Computed values

* Ta4Cr, (100) film, about 7 Å thick ({210} on the underlying cubic axes): DFT-HSE06 density of states within about 0.2 eV of the Fermi level 0.784 states/eV per atom
* CuSr (space group C2/m): OFR2 density of states within about 0.4 eV of the Fermi level 0.609 states/eV per atom